Computed values

Crystal, Space group, Case, Functional, Result
hexagonal YNiP, P6₃/mmc, -, r2SCAN, flat-surface solar absorptance 53 %; plasmonic FOM (−Re ε/Im ε) at 633 nm 0.00; spectral reflectance at 633 nm 48 %
tetragonal BaCu₆As₂, P4/mmm, -, r2SCAN, flat-surface solar absorptance 48 %; plasmonic FOM (−Re ε/Im ε) at 555 nm 0.01; spectral reflectance at 555 nm 48 %; visible light transmittance of a film 10 nm thick 35 %; reflectance contrast between polarisations at 555 nm 18 points; second-largest principal plasma energy ħω_p as a fraction of the largest 1
cubic YMgAu₂, Fm-3m, -, r2SCAN, flat-surface solar absorptance 26 %; plasmonic FOM (−Re ε/Im ε) at 633 nm 1.78; spectral reflectance at 633 nm 75 %; visible light transmittance of a film 10 nm thick 53 %
Mg2Hg, Pnma, -, r2SCAN, flat-surface solar absorptance 21 %; plasmonic FOM (−Re ε/Im ε) at 250 nm 3.18; spectral reflectance at 250 nm 80 %; visible light transmittance of a film 10 nm thick 16 %; reflectance contrast between polarisations at 250 nm 3 points
SrCaPt2P2, P-3m1, -, r2SCAN+rVV10, flat-surface solar absorptance 45 %; plasmonic FOM (−Re ε/Im ε) at 633 nm 1.23; spectral reflectance at 633 nm 62 %
tetragonal Mo₃Si₄, I4/mmm, -, r2SCAN, flat-surface solar absorptance 49 %; plasmonic FOM (−Re ε/Im ε) at 633 nm 0.00; spectral reflectance at 633 nm 50 %; reflectance contrast between polarisations at 633 nm 11 points; second-largest principal plasma energy ħω_p as a fraction of the largest 1
cubic Pt₄Zn₃Ge₃Si₂, P-43m, -, r2SCAN, flat-surface solar absorptance 29 %; plasmonic FOM (−Re ε/Im ε) at 633 nm 1.33; spectral reflectance at 633 nm 73 %; visible light transmittance of a film 10 nm thick 45 %; reflectance contrast between polarisations at 633 nm 0 points
trigonal PbBi₂Te₂, P-3m1, "wavelength: 350, thickness: 10", PBEsol, flat-surface solar absorptance 27 %; visible light transmittance of a film 10 nm thick 10 %; width of the hyperbolic energy window 0.00 eV; reflectance contrast between polarisations at 350 nm 1 points